According to CCSD(T)//ωB97X-D3(BJ), the gas-phase ion-pair formation e⁻ + IrCp(C2H4) → Ir(C2H4)⁺ + Cp⁻ + e⁻ (remark: not checked against measurements) has a reaction threshold energy from thermochemistry at 0 K of 9.79 eV.
At the B2GP-PLYP-D3(BJ)//ωB97X-D3(BJ) level, the gas-phase dissociative ionization e⁻ + HfCl4(SMe2) → HfCl4⁺ + Me2S + 2 e⁻ (remark: not checked against measurements) shows a reaction threshold energy from thermochemistry at 0 K of 12.31 eV.
According to B2GP-PLYP-D3(BJ)//ωB97X-D3(BJ), the gas-phase dissociative electron attachment e⁻ + SiEt(NMe2)2 → SiEt(NMe2) + NMe2⁻ (remark: not checked against measurements) has a reaction threshold energy from thermochemistry at 0 K of 1.82 eV.
According to PBE0-D3(BJ)//ωB97X-D3(BJ), the gas-phase dissociative ionization e⁻ + GeMe3(NCO) → GeMe2(NCO) + CH3⁺ + 2 e⁻ (remark: not checked against measurements) has a reaction threshold energy from thermochemistry at 0 K of 13.31 eV.
At the r2SCAN-D4//ωB97X-D3(BJ) level, the gas-phase dissociative electron attachment e⁻ + GaH2(SiMe3) → GaH2⁻ + SiMe3 (remark: not checked against measurements) shows a reaction threshold energy from thermochemistry at 0 K of 1.66 eV.
At the ωB97M-V//ωB97X-D3(BJ) level, the gas-phase electron-impact dissociative ionization HNiPr2 + e⁻ → H⁺ + (CH3)2CHNHCH(CH2)CH3 + 2e⁻ (parent molecule: diisopropylamine) shows a reaction threshold energy from thermochemistry at 0 K of 17.76 eV.
According to B2GP-PLYP-D3(BJ)//ωB97X-D3(BJ), the gas-phase dissociative electron attachment e⁻ + B(SiH3)2 → B(SiH3) + SiH3⁻ (remark: not checked against measurements; a structure keeps a stray imaginary mode) has a reaction threshold energy from thermochemistry at 0 K of 2.13 eV.
According to B2GP-PLYP-D3(BJ)//ωB97X-D3(BJ), dissociative electron attachment to gas-phase SnI4 yielding SnI3⁻ + I (remark: not checked against measurements) has a reaction threshold energy from thermochemistry at 0 K of -1.58 eV.
According to B2GP-PLYP-D3(BJ)//ωB97X-D3(BJ), the gas-phase dipolar dissociation e⁻ + TeBr → Te⁺ + Br⁻ + e⁻ (remark: not checked against measurements) has a reaction threshold energy from thermochemistry at 0 K of 7.84 eV.
At the PBE0-D3(BJ)//ωB97X-D3(BJ) level, the gas-phase dissociative ionization e⁻ + InMe2(NEtMe) → InMe2⁺ + NEtMe + 2 e⁻ (remark: not checked against measurements) shows a reaction threshold energy from thermochemistry at 0 K of 8.32 eV.
At the PBE0-D3(BJ)//ωB97X-D3(BJ) level, the gas-phase dissociative ionization e⁻ + HfCl3(acac) → HfCl3⁺ + acac + 2 e⁻ (acac: acetylacetonato) (remark: not checked against measurements) shows a reaction threshold energy from thermochemistry at 0 K of 13.22 eV.
At the CCSD(T)//ωB97X-D3(BJ) level, the gas-phase dissociative electron attachment e⁻ + NbMe → Nb⁻ + CH3 (remark: not checked against measurements; an atom's spin-orbit lowering may be too small) shows a reaction threshold energy from thermochemistry at 0 K of 1.68 eV.
According to CCSD(T)//ωB97X-D3(BJ), the gas-phase ion-pair formation e⁻ + PEt2 → PEt⁻ + C2H5⁺ + e⁻ (remark: not checked against measurements) has a reaction threshold energy from thermochemistry at 0 K of 10.11 eV.
At the CCSD(T)//ωB97X-D3(BJ) level, the gas-phase electron-impact dissociative ionization Ni(CO)2(NH3) + e⁻ → NH3⁺ + Ni(CO)2 + 2e⁻ (remark: not checked against measurements) shows a reaction threshold energy from thermochemistry at 0 K of 11.21 eV.
According to CCSD(T)//ωB97X-D3(BJ), the gas-phase dissociative electron attachment e⁻ + PH2(OiPr) → PH(OiPr)⁻ + H (remark: not checked against measurements) has a reaction threshold energy from thermochemistry at 0 K of 2.41 eV.
According to B2GP-PLYP-D3(BJ)//ωB97X-D3(BJ), the gas-phase dissociative ionization e⁻ + ReO → Re⁺ + O + 2 e⁻ (remark: not checked against measurements; a ground state's spin is unsure; lacks the spin-orbit correction) has a reaction threshold energy from thermochemistry at 0 K of 12.89 eV.
At the r2SCAN-D4//ωB97X-D3(BJ) level, the gas-phase dissociative ionization e⁻ + nOctSH → CH3CH2CH2CH2CH2CH2CH2CH2 + SH⁺ + 2 e⁻ (parent molecule: 1-octanethiol) (remark: not checked against measurements) shows a reaction threshold energy from thermochemistry at 0 K of 13.29 eV.
At the B2GP-PLYP-D3(BJ)//ωB97X-D3(BJ) level, the reaction MgF(OH)(g) + e⁻ → MgF⁺(g) + OH⁻(g) + e⁻ (remark: not checked against measurements) shows a reaction threshold energy from thermochemistry at 0 K of 10.75 eV.
According to CCSD(T)//ωB97X-D3(BJ), the gas-phase dissociative ionization e⁻ + iPrCpH → iPrCp + H⁺ + 2 e⁻ (parent molecule: 1-isopropylcyclopentadiene) has a reaction threshold energy from thermochemistry at 0 K of 17.06 eV.
According to r2SCAN-D4//ωB97X-D3(BJ), the gas-phase dissociative electron attachment e⁻ + NbF4(NHMe) → NbF4⁻ + NHMe (remark: not checked against measurements) has a reaction threshold energy from thermochemistry at 0 K of 1.98 eV.
According to B2GP-PLYP-D3(BJ)//ωB97X-D3(BJ), the gas-phase dissociative electron attachment e⁻ + P(O)H → PO + H⁻ (remark: not checked against measurements) has a reaction threshold energy from thermochemistry at 0 K of 2.17 eV.
According to PBE0-D3(BJ)//ωB97X-D3(BJ), the SiCl(NH3)⁺ + Cl + 2e⁻ channel in electron ionization of gaseous SiCl2(NH3) (remark: not checked against measurements) has a reaction threshold energy from thermochemistry at 0 K of 10.67 eV.
At the B2GP-PLYP-D3(BJ)//ωB97X-D3(BJ) level, Co(SiH3)(CO)⁻ formation from gaseous Co(SiH3)(CO)2 by electron-induced dipolar dissociation with loss of CO⁺ (remark: not checked against measurements; a ground state's spin is unsure) shows a reaction threshold energy from thermochemistry at 0 K of 14.08 eV.
According to r2SCAN-D4//ωB97X-D3(BJ), the gas-phase dissociative ionization e⁻ + InMePh → InMe + Ph⁺ + 2 e⁻ (remark: not checked against measurements) has a reaction threshold energy from thermochemistry at 0 K of 9.72 eV.
According to B2GP-PLYP-D3(BJ)//ωB97X-D3(BJ), the BCl2BCl⁺ + Cl + 2e⁻ channel in electron ionization of gaseous B2Cl4 (parent molecule: diboron tetrachloride) (remark: not checked against measurements) has a reaction threshold energy from thermochemistry at 0 K of 12.22 eV.
According to PBE0-D3(BJ)//ωB97X-D3(BJ), the gas-phase electron-impact dissociative ionization GeBrI2 + e⁻ → Br⁺ + GeI2 + 2e⁻ (remark: not checked against measurements) has a reaction threshold energy from thermochemistry at 0 K of 13.53 eV.
According to ωB97M-V//ωB97X-D3(BJ), the gas-phase ion-pair formation e⁻ + Ni(CO)3(SMe2) → Ni(CO)2(SMe2)⁻ + CO⁺ + e⁻ (remark: not checked against measurements; the double hybrid and the other functionals disagree) has a reaction threshold energy from thermochemistry at 0 K of 15.11 eV.
At the ωB97M-V//ωB97X-D3(BJ) level, the gas-phase dissociative electron attachment e⁻ + Sn(NMe2)2 → Sn(NMe2)⁻ + NMe2 (remark: not checked against measurements) shows a reaction threshold energy from thermochemistry at 0 K of 1.89 eV.
At the B2GP-PLYP-D3(BJ)//ωB97X-D3(BJ) level, the gas-phase ion-pair formation e⁻ + GeCl3(dmae) → GeCl3⁻ + dmae⁺ (rearranged) + e⁻ (dmae: 2-dimethylaminoethoxo) (remark: not checked against measurements) shows a reaction threshold energy from thermochemistry at 0 K of 4.89 eV.
According to CCSD(T)//ωB97X-D3(BJ), the gas-phase ion-pair formation e⁻ + BH2(NH2) → BH2⁺ + NH2⁻ + e⁻ (remark: not checked against measurements) has a reaction threshold energy from thermochemistry at 0 K of 13.50 eV.
At the ωB97M-V//ωB97X-D3(BJ) level, the gas-phase dissociative electron attachment e⁻ + Mo(vinyl)F5 → MoF5 + C2H3⁻ (remark: not checked against measurements) shows a reaction threshold energy from thermochemistry at 0 K of 0.58 eV.
According to PBE0-D3(BJ)//ωB97X-D3(BJ), the gas-phase dissociative electron attachment e⁻ + TaCl4(OSiMe3) → TaCl4⁻ + OSiMe3 (remark: not checked against measurements; a ground state's spin is unsure) has a reaction threshold energy from thermochemistry at 0 K of 3.03 eV.